First-principles data

* tetragonal TbRu₂B₂ [I4/mmm, No. 139], -0.5% uniaxial strain along [110]: PET-OMat-S (machine-learned potential) (remark: without LO-TO splitting) top optical phonon 574 cm-1
* B2 W₀.₅Mo₀.₅: r2SCAN density 14.74 g/cm³, mean distance to the nearest neighbour 2.736 Å, lattice constant a 3.159 Å, shortest distance from W to another atom 2.736 Å
* cubic Ba₂ZrSnO₆ [Fm3̄m, No. 225]: SevenNet-0 (machine-learned potential) volume 15.0 Å³/atom
* CrB-type yttrium monosilicide, -4.5% uniaxial strain along [010], other dimensions held: HSE06 density of states within about 0.2 eV of the Fermi level 0.409 states/eV per atom, mean Fermi velocity 5.539 10⁵ m/s, energy relative to the unstrained cell 32.36 meV/atom, uniaxial stress, positive in tension -11.38 GPa